{"formula": "C₈H₁₈O₁₂U", "sg": "#2", "xc": "r2SCAN+rVV10", "mean Bader charge (U) [e]": 3.09, "mean Bader charge (H) [e]": 0.27, "mean Bader charge (C) [e]": 0.80, "mean Bader charge (O) [e]": -1.20}